Computed values

Task: estimate the rev-vdW-DF2 result for an ordered monolayer of the thiol C12H23F3S (R-SH → RS* + H*, R = 12,12,12-trifluorododecyl, H* on a surface anion) on bare (101̄0) surface of GaN (4.06 × 10¹⁴ molecules/cm², 2 per cell).
Answer: number of gauche defects in the tails 0 per cell, avg. no. of bonds to substrate 1.5 per molecule and mean S_ads–Ga_surf bond length 2.42 Å

Q: What does DD-RSH-CAM give for interstitial Au in rutile MgF2 (P42/mnm) (remark: a lower state may be missing; the guest may have taken a host atom's site; this method missed its lab check on levels)?
A: The FWHM at room temperature of the luminescence from electron capture by a centre of charge +2 is 0.95 eV.